Simulation summary

We ran evGW@r2SCAN on C<sub>10</sub>H<sub>12</sub>N<sub>2</sub> (space group Cc) (at 1.5 GPa) and found that its computed electronic band gap is 5.3 eV.
When ordered Mg<sub>0.25</sub>Cd<sub>0.375</sub>Hg<sub>0.375</sub>Se<sub>0.25</sub>Te<sub>0.75</sub> (space group P1) is calculated with hybrid DFT (HSE06), the computed electronic band gap is 1.0 eV.
When NiV<sub>6</sub>P (space group P-3) is calculated with HISS, the computed electronic band gap is 0.0 eV.
When Ni<sub>4</sub>PtRh<sub>5</sub> (space group P3m1) (-1.2% uniaxial strain along [0001]) is calculated with hybrid DFT (HSE06), the computed electronic band gap is 0.0 eV.
We ran DFT (PBEsol) on TiSeO<sub>5</sub> (space group C2/c) (on the lattice of MnSeO5) and found that its computed electronic band gap is 2.1 eV.
When C12H16CdN2S8 (space group C2/m) is calculated with HSE06+D3(BJ), the computed electronic band gap is 2.4 eV.
We ran evGW0@r2SCAN on Al<sub>2</sub>Ge<sub>2</sub>O<sub>7</sub> (space group C2/m) (at 9 GPa) and found that its computed electronic band gap is 7.4 eV.
We ran hybrid DFT (HSE06) on Bi<sub>2</sub>CaHg<sub>2</sub>Na<sub>2</sub> (space group R-3m) (-2% biaxial strain in the (0001) plane) and found that its computed electronic band gap is 0.0 eV.